When the reaction Rh(EtCp)(CO)* → Rh(CO)* + (EtCp)* on Rh(111) is calculated with rev-vdW-DF2 (remark: DFT didn't follow the whole path), the TS Rh···C distance (bond cleavage) is 2.14 Å, the magnitude of the imaginary frequency at the transition state in the rigid-slab approximation is 70 cm^-1, the net atomic Bader charges summed over the adsorbate in the transition state is -0.06 e and the E$_{ZPE}$(TS) − E$_{ZPE}$(IS) is -0.08 eV.
When the reaction Rh(C2H4)* → Rh* + C2H4* on Si-terminated MnP-type RhSi(011) (axes b < a < c) is calculated with rev-vdW-DF2, the TS Rh···C distance (bond cleavage) is 3.89 Å, the magnitude of the imaginary frequency at the transition state in the rigid-slab approximation is 36 cm^-1, the net atomic Bader charges summed over the adsorbate in the transition state is -1.35 e and the E$_{ZPE}$(TS) − E$_{ZPE}$(IS) is -0.05 eV.